Calculated properties

With rSCAN, we obtain for TaTiB2 (space group R-3m) a density of states within about 0.2 eV of the Fermi level of 0.342 states/eV per atom and a mean Fermi velocity of 7.129 10⁵ m/s.
Calculations on W4NS (space group No. 119) with DFT (PBEsol) yield a density of states within about 0.2 eV of the Fermi level of 0.800 states/eV per atom.
Calculations on Ni3Al2Sb2 (space group Cm) (+2.4% shear strain between [001] and [010]) with DFT (PBE) yield a density of states within about 0.2 eV of the Fermi level of 0.419 states/eV per atom, an energy relative to the unstrained cell of 1.945 meV/atom and a shear stress of 1.573 GPa.
With AM05, we obtain for Hf2S (space group P63/mmc) a density of states within about 0.2 eV of the Fermi level of 0.413 states/eV per atom.
Calculations on TiTaNbN3 (space group No. 44) with DFT (PBE) yield a density of states within about 0.2 eV of the Fermi level of 0.430 states/eV per atom.
Calculations on CuIn2GeO6 (space group No. 187) (at 16 GPa) with DFT (PBE) yield a density of states within about 0.2 eV of the Fermi level of 0.112 states/eV per atom, a spin polarisation near the Fermi level of 21.73 % and a largest spin moment on one atom of 0.613 μB.
Calculations on Bi2RuAlO6 (space group P4/mmm) with DFT (PBE) yield a density of states within about 0.2 eV of the Fermi level of 0.362 states/eV per atom.
With DFT (PBE), we obtain for TiTaPtZn (space group P4mm) a density of states within about 0.2 eV of the Fermi level of 0.968 states/eV per atom and a mean Fermi velocity of 3.529 10⁵ m/s.
Calculations on CrMn2GaN (space group P4/mmm) with DFT-LDA yield a density of states within about 0.2 eV of the Fermi level of 0.959 states/eV per atom, a spin polarisation near the Fermi level of 4.73 % and a largest spin moment on one atom of 1.036 μB.
With DFT-LDA, we obtain for a 2D form of Ti2Te3S (lattice fixed to that of Mo2Te3S) a density of states within about 0.2 eV of the Fermi level of 0.839 states/eV per atom.
With DFT (PBE), we obtain for Ru2Co3Cu5 (space group No. 187) (+2% equibiaxial strain in (10-10)) a density of states within about 0.2 eV of the Fermi level of 0.829 states/eV per atom, a spin polarisation near the Fermi level of -14.70 %, a largest spin moment on one atom of 1.469 μB, an energy relative to the unstrained cell of 7.649 meV/atom and a mean in-plane stress, positive in tension of 5.512 GPa.
With DFT (PBEsol), we obtain for Ca2TiGeAs4 (space group No. 82) (remark: doubtful) a density of states within about 0.2 eV of the Fermi level of 0.108 states/eV per atom.
Calculations on Ta4NbHfC4 (space group C2/m) with MS2 yield a density of states within about 0.2 eV of the Fermi level of 0.308 states/eV per atom.
Calculations on Y2Re4SiGeC2 (space group No. 38) (+0.8% equibiaxial strain in (001)) with DFT (PBE) yield a density of states within about 0.2 eV of the Fermi level of 0.504 states/eV per atom, an energy relative to the unstrained cell of 1.738 meV/atom and a mean in-plane stress, positive in tension of 2.426 GPa.
With DFT (PBE), we obtain for La2ScFeO6 (space group No. 123) a density of states within about 0.2 eV of the Fermi level of 0.421 states/eV per atom and a spin polarisation near the Fermi level of -76.75 %.
Calculations on CoPtNi6 (space group No. 123) with DFT (PBEsol) yield a density of states within about 0.2 eV of the Fermi level of 1.460 states/eV per atom, a spin polarisation near the Fermi level of -71.31 % and a largest spin moment on one atom of 1.768 μB.
With DFT (PBEsol), we obtain for VSnTe4 (space group P3m1) a density of states within about 0.2 eV of the Fermi level of 0.756 states/eV per atom, a spin polarisation near the Fermi level of 52.09 % and a largest spin moment on one atom of 1.634 μB.
Calculations on B2 ScCd (space group No. 221) (at 1 GPa) with DFT (PBE) yield a density of states within about 0.2 eV of the Fermi level of 1.070 states/eV per atom, a mean Fermi velocity of 3.285 10⁵ m/s, a shear modulus (Hill average) of 34.43 GPa, a Young's modulus (Hill average) of 89.09 GPa, an elastic constant C11 of 91.77 GPa and an elastic constant C12 of 61.99 GPa.
With DFT-LDA, we obtain for Heusler Ni2MnSn (space group No. 225) (-0.8% equibiaxial strain in (111)) a density of states within about 0.2 eV of the Fermi level of 0.696 states/eV per atom, a mean Fermi velocity of 4.022 10⁵ m/s, a spin polarisation near the Fermi level of -31.06 %, a largest spin moment on one atom of 3.185 μB, an energy relative to the unstrained cell of 1.837 meV/atom and a mean in-plane stress, positive in tension of -2.755 GPa.
With DFT (PBE), we obtain for AuCuGe2 (space group No. 164) (+1% equibiaxial strain in (10-10)) a density of states within about 0.2 eV of the Fermi level of 0.362 states/eV per atom, a mean Fermi velocity of 9.790 10⁵ m/s, an energy relative to the unstrained cell of 1.064 meV/atom and a mean in-plane stress, positive in tension of 1.111 GPa.
Calculations on BaSrIrO4 (space group No. 107) (sheared by +1.5% between the [100] and [001] axes) with revPBE yield a density of states within about 0.2 eV of the Fermi level of 0.531 states/eV per atom.
With DFT (r2SCAN), we obtain for Ru3Cu4Al3 (space group No. 6) (at 2.5 GPa) a density of states within about 0.2 eV of the Fermi level of 0.496 states/eV per atom.
Calculations on KLaSi4 (space group Pmmm) (+3% biaxial strain in the (100) plane, other dimensions held) with RPBE+D3 yield a density of states within about 0.2 eV of the Fermi level of 0.414 states/eV per atom.
Calculations on W2AuAl5 (space group No. 123) (+1.5% equibiaxial strain in (001)) with DFT (r2SCAN) (remark: doubtful) yield a density of states within about 0.2 eV of the Fermi level of 0.148 states/eV per atom.